When indium incorporated on the silicon sublattice in CsSiP2O7F (space group #4) (1 of 4 replaced) is calculated with r²SCAN+rVV10, the computed largest gap near E_F is 5.641 eV and the computed gap between the highest occupied and lowest unoccupied levels is 0.000 eV. When La2ScTe2S2 (space group #139) is calculated with MACE-MPA-0 (machine-learned potential), the elastic stiffness c44 is 24.64 GPa, the polycrystalline Poisson's ratio ν (Hill average) is 0.276, the longitudinal sound speed in the polycrystalline material is 4.364 km/s, the transverse elastic wave velocity in the polycrystal is 2.429 km/s and the Θ_D (elastic) is 266.8 K.